{"compound": "interstitial F in amorphous In-Ga-Zn oxide (In:Ga:Zn = 4:1:1)", "system": "at a site where it rests at charge -1 as a fluoride ion, with F bonded to In at 2.13 Å, In at 2.17 Å, Fermi level at the conduction band minimum, against ½F2", "method": "DD-PBE0", "remark": "a learned potential made the glass; not checked against measurements; one site in one model; includes a lasting rearrangement of the glass", "energy of formation for charge state -1 [eV]": -3.34}
{"compound": "CH3CHOH on CO/Rh(111) at a precoverage of 9.9 CO/nm²", "system": "periodic surface cell of 1.01 square nanometres", "method": "RPBE//rev-vdW-DF2", "remark": "the same calculation in rev-vdW-DF2 missed its lab check on clean surfaces; includes a transfer of charge that depends on the cell, and is probably overstated", "E_form (ref. CH4(g), H2O(g), H2(g)) [eV]": 2.18}
{"compound": "oxygen interstitial (O_i) in amorphous In-Zn oxide with In:Zn = 1:3", "system": "at a site where it rests at charge 0 as a peroxide ion, with O bonded to Zn at 1.98 Å, Zn at 2.04 Å, Zn at 2.42 Å, and O bonded to Zn at 1.98 Å, Zn at 2.04 Å, Fermi level at the conduction band minimum, against ½O2", "method": "DD-PBE0", "remark": "a learned potential made the glass; not checked against measurements, and a related check on crystals missed; a single hole may be bound too weakly; one site in one model", "energy of formation for charge state -1 [eV]": 0.76}
{"compound": "V_O near the a-Al2O3/a-InGaZnO4 interface", "system": "a-Al2O3 side, 5.1 Å from interface 1, site with 4 Al nearest neighbors, Fermi level at the valence band maximum of a-InGaZnO4, O2 molecule reference", "method": "HSE06", "remark": "one site in one model; not checked against measurements", "formation energy for a defect charge of +1 [eV]": 3.17, "formation energy for a defect charge of 0 [eV]": 6.50}
{"compound": "oxygen interstitial (O_i) in a-InGaZnO4 quenched at a rate of 3 K/ps", "system": "at a site where it rests at charge 0 as a peroxide ion, with O bonded to Ga at 1.98 Å, In at 2.39 Å, In at 2.48 Å, and O bonded to Zn at 2.09 Å, Zn at 2.12 Å, Ga at 2.13 Å, Fermi level at the conduction band minimum, against ½O2", "method": "HSE06 (relaxed in HSE06)", "remark": "a learned potential made the glass; not checked against measurements, and a related check on crystals missed; one site in one model; includes a lasting rearrangement of the glass", "energy of formation for charge state -2 [eV]": -0.71}
{"compound": "O* on Ru(0001) with 2.0 pre-adsorbed CH2CHCHCH2* per nm²", "system": "periodic surface cell of 1.02 square nanometres", "method": "rev-vdW-DF2", "remark": "this method missed its lab check on clean surfaces", "formation energy w.r.t. H2O(g) + H2(g) [eV]": -0.61, "adsorption energy difference from the bare surface (positive if weaker) [eV]": 0.02}
{"compound": "TiNCl3 adsorbed on the N/Ti termination of TiN(100)", "method": "optB88-vdW//rev-vdW-DF2", "remark": "the same calculation in rev-vdW-DF2 missed its lab check", "E_form using solid Ti and HCl, NH3 and H2 gases as references [eV]": -7.10}
{"compound": "V_O near the a-HfO2/a-Al2O3 interface", "system": "a-Al2O3 side, 5.1 Å from interface 2, site with 3 Al nearest neighbors, Fermi level at the valence band maximum of a-HfO2, O2 molecule reference", "method": "HISS", "remark": "one site in one model; not checked against measurements", "formation energy for a defect charge of 0 [eV]": 6.66}
{"compound": "Mo(CO) adsorbed on Mo(321) precovered with 10.8 N per nm²", "system": "1.11 nm² cell", "method": "rev-vdW-DF2", "remark": "this method missed its lab check on clean surfaces; the surface itself rearranges; the layer has a lower arrangement that the search missed; the search may have missed a lower arrangement of the layer", "E_form using solid Mo and CH4, H2O and H2 gases as references [eV]": 0.74, "adsorption energy difference from the bare surface (positive if weaker) [eV]": -0.09}
{"compound": "RuF adsorbed on Ru/Si-terminated CsCl-type RuSi(110)", "method": "r²SCAN+rVV10//rev-vdW-DF2", "remark": "the same calculation in rev-vdW-DF2 missed its lab check", "formation energy referenced to solid Ru and gas-phase HF and H2 [eV]": 0.77}
{"compound": "one added water molecule (whole or as two hydroxyls) in amorphous Ga-Zn oxide (Ga:Zn = 5:1)", "system": "at a site beside a void where it rests at charge 0 as two hydroxyls, with O bonded to Ga at 1.93 Å, Ga at 2.10 Å, and O bonded to Ga at 1.90 Å, Ga at 1.97 Å, Fermi level at the conduction band minimum, against water vapour", "method": "r²SCAN", "remark": "a learned potential made the glass; not checked against measurements, and a related check on crystals missed; without dispersion; one site in one model", "energy of formation for charge state 0 [eV]": -0.16}
{"compound": "F_i defect in amorphous In-Ga-Zn oxide, cation ratio In:Ga:Zn = 3:1:2", "system": "site occupied as fluoride at defect charge -1, F shared by two In cations 2.17 and 2.26 Å away, electron chemical potential at the CBM, ½F2 reference state", "method": "r²SCAN", "remark": "a learned potential made the glass; not checked against measurements; one site in one model", "energy of formation for charge state -1 [eV]": -3.61}